DFT results

DFT-HSE06 gives Al on Si's site next to N on O's site in alpha-quartz SiO2 (P3221) (charge +1, spin 1/2, about C1 symmetry, nucleus: O with 2 Si at 1.59 to 1.63 Å, 2.73 Å from the atom with the most spin) an integrated p spin density inside the atomic PAW sphere of 0.017 electrons.

DFT-HSE06 predicts that P on Si's site next to a vacancy of N in beta-Si3N4 (P63/m) (charge +1, spin 1/2, on the N site with 3 Si at a mean 1.74 Å, about C1 symmetry, nucleus: N with 1 P at 1.68 Å and 2 Si at 1.75 to 1.77 Å, 1.68 Å from the atom with the most spin) (remark: this charge is never the stable one) has an integrated p spin density inside the atomic PAW sphere of 0.026 electrons.

DFT-HSE06 gives Si on Hf's site in HfSiO4 (I41/amd) (charge +1, spin 1/2, about C1 symmetry, nucleus: O with 1 Si at 1.67 Å and 1 Hf at 2.15 Å, with the most spin) (remark: a lower, rearranged state exists) an integrated p spin density inside the atomic PAW sphere of 0.614 electrons.

DFT-HSE06 predicts that molybdenum replacing hafnium in baddeleyite-type HfO2 (charge -2, spin 1, about C1 symmetry, nucleus: O with 3 Hf at 2.11 to 2.19 Å and 1 Mo at 2.36 Å, 2.36 Å from the atom with the most spin) (remark: this charge is never the stable one) has an integrated p spin density inside the atomic PAW sphere of 0.008 electrons.

DFT-HSE06 gives sulfur replacing oxygen in bixbyite In2O3 (charge +3, spin 1/2, about C1 symmetry, nucleus: O with 4 In at 2.07 to 2.31 Å, 3.26 Å from the atom with the most spin) (remark: this charge is never the stable one) an integrated p spin density inside the atomic PAW sphere of 0.051 electrons.

DFT-HSE06 predicts that a defect pair of an oxygen self-interstitial and an oxygen self-interstitial in sapphire (Al2O3) (charge +2, spin 1, about C1 symmetry, nucleus: O with 1 O at 1.38 Å and 2 Al at 1.84 to 1.85 Å, part of the defect, 2.07 Å from the atom with the most spin) has an integrated p spin density inside the atomic PAW sphere of 0.188 electrons.

DFT-HSE06 gives a defect pair of an oxygen vacancy defect and magnesium replacing gallium in beta-Ga2O3 (C2/m, no. 12) (charge 0, spin 1/2, on the O site with 3 Ga at a mean 1.91 Å and the Ga site with 6 O at a mean 2.00 Å, about C1 symmetry, nucleus: O with 4 Ga at 1.87 to 2.07 Å, 1.87 Å from the atom with the most spin) (remark: this charge is never the stable one) an integrated p spin density inside the atomic PAW sphere of 0.032 electrons.

DFT-HSE06 gives a nitrogen vacancy defect in h-BN (P63/mmc, no. 194) (at the measured lattice, charge 0, spin 1/2, about Cs symmetry, nucleus: N with 3 B at 1.44 to 1.48 Å, 2.81 Å from the atom with the most spin, mean of 2 alike) an integrated p spin density inside the atomic PAW sphere of -0.002 electrons.

DFT-HSE06 gives antimony replacing gallium in GaN (charge +1, spin 1/2, about C3v symmetry, nucleus: N with 3 Ga at 1.96 Å and 1 Sb at 2.12 Å, with the most spin) an integrated p spin density inside the atomic PAW sphere of 0.137 electrons.

DFT-HSE06 gives a defect pair of a hydrogen interstitial and an oxygen vacancy defect in alpha-quartz GeO2 (charge 0, spin 1/2, about C1 symmetry, nucleus: O with 2 Ge at 1.73 to 1.78 Å, 3.97 Å from the atom with the most spin) (remark: this charge is never the stable one) an integrated p spin density inside the atomic PAW sphere of 0.048 electrons.

DFT-HSE06 predicts that Si on Zr's site in monoclinic ZrO2 (P21/c) (charge -1, spin 1/2, about C1 symmetry, nucleus: O with 3 Zr at 2.08 to 2.18 Å, 2.69 Å from the atom with the most spin) has an integrated p spin density inside the atomic PAW sphere of 0.015 electrons.

DFT-HSE06 gives an oxygen-on-nitrogen antisite defect in sinoite (Si2N2O) (charge -2, spin 1/2, about C1 symmetry, nucleus: O with 2 Si at 1.60 to 1.66 Å, 1.66 Å from the atom with the most spin) (remark: this charge is never the stable one) an integrated p spin density inside the atomic PAW sphere of 0.017 electrons.

DFT-HSE06 gives silicon replacing nitrogen in AlN (charge 0, spin 1/2, about C1 symmetry, nucleus: N with 4 Al at 1.87 to 1.89 Å, 3.13 Å from the atom with the most spin) an integrated p spin density inside the atomic PAW sphere of 0.016 electrons.

DFT-HSE06 predicts that Ga on Zn's site next to Zn on Ga's site in InGaZnO4 (P2/m) (Ga and Zn ordered in rows, charge +1, spin 1/2, about C1 symmetry, nucleus: O with 3 Zn at 1.96 to 2.01 Å and 1 Ga at 2.01 Å, 2.59 Å from the atom with the most spin) has an integrated p spin density inside the atomic PAW sphere of 0.102 electrons.

DFT-HSE06 gives silicon replacing hafnium in ordered Hf0.5Zr0.5O2 (Pc, no. 7) (polar orthorhombic phase, Hf and Zr in alternate (001) planes, charge +1, spin 1/2, about C1 symmetry, nucleus: O with 2 Hf at 2.08 to 2.16 Å, 1 Zr at 2.21 Å and 1 O at 2.31 Å, 2.31 Å from the atom with the most spin) an integrated p spin density inside the atomic PAW sphere of 0.226 electrons.

DFT-HSE06 predicts that a defect pair of an oxygen vacancy defect and an oxygen vacancy defect in ZnO (charge +1, spin 1/2, about C1 symmetry, nucleus: O with 4 Zn at 1.94 to 1.99 Å, 1.94 Å from the atom with the most spin, mean of 2 alike) (remark: this charge is never the stable one) has an integrated p spin density inside the atomic PAW sphere of 0.019 electrons.

DFT-HSE06 predicts that iron replacing titanium in rutile (TiO2) (charge -2, spin 2, about D2h symmetry, nucleus: O with 2 Ti at 1.86 Å and 1 Fe at 2.10 Å, 2.1 Å from the atom with the most spin, mean of 4 alike) has an integrated p spin density inside the atomic PAW sphere of 0.023 electrons.

DFT-HSE06 predicts that O on C's site next to a vacancy of C in 4H-SiC (P63mc) (4H polytype, charge -1, spin 1/2, on the hexagonal site of C and the quasi-cubic site of C, about Cs symmetry, nucleus: O with 3 Si at 1.81 to 1.85 Å, part of the defect, 2.83 Å from the atom with the most spin) has an integrated p spin density inside the atomic PAW sphere of 0.006 electrons.